Simulation summary

formula  system  functional  shortest Zn-Ir distance from the solute [Å]  QTAIM charge of the Zn solute [e]  V_Vor(Zn solute) [Å³]
Zn at the Σ9 (114)[1-10] symmetric tilt grain boundary in fcc Ir  most stable site, one solute atom per 1.25 nm²  r²SCAN  2.56  0.64  15.2